Computed values

At the DFT-r2SCAN level, Sc2FeAlC (P4/mmm) shows a formation energy from the elements of -0.45 eV per atom.
At the DFT-r2SCAN level, Dy3Ni13B2 (P6/mmm) shows a formation energy from the elements of -0.43 eV per atom.
At the r2SCAN+U level, thallium cobalt trichloride (#61) shows a formation energy from the elements of -1.13 eV per atom.
At the DFT-r2SCAN level, CuAl (Cmcm) shows a formation energy from the elements of -0.18 eV per atom. Experiment gives CuAl (C2/m) a formation enthalpy of -9.8 kcal/mol (298 K).
According to DFT-r2SCAN, Pd$_4$MgSrSb$_2$ (#166) has a formation energy from the elements of -0.69 eV per atom.
According to DFT-r2SCAN, Pt$_6$Ni$_2$LaCaB$_2$ (#65) has a formation energy from the elements of -0.67 eV per atom.
At the r2SCAN+U level, Ni2CoV2O8 (Cmce) shows a formation energy from the elements of -1.90 eV per atom.
At the DFT-r2SCAN level, ZnPd$_2$Mg$_8$ (#8) shows a formation energy from the elements of -0.30 eV per atom.
At the DFT-r2SCAN level, Be$_{13}$Pa (#226) shows a formation energy from the elements of -0.14 eV per atom.
According to DFT-r2SCAN, LaRuGa5 (P4/mmm) has a formation energy from the elements of -0.48 eV per atom.
At the DFT-r2SCAN level, SnAl$_2$La$_2$ (#63) shows a formation energy from the elements of -0.69 eV per atom.
At the DFT-r2SCAN level, SrRbGe$_2$ (#63) shows a formation energy from the elements of -0.46 eV per atom.
At the DFT-r2SCAN level, Mn$_2$CoS$_4$ (#227) shows a formation energy from the elements of -0.83 eV per atom.
At the r2SCAN+rVV10 level, C$_{13}$H$_{11}$ClN$_2$O$_2$ (#2) shows a formation energy from the elements of -0.09 eV per atom.
At the r2SCAN+rVV10 level, TmPm$_3$S$_6$ (#148) shows a formation energy from the elements of -2.38 eV per atom.
At the DFT-r2SCAN level, PdRhLaSbAs (#129) shows a formation energy from the elements of -0.99 eV per atom.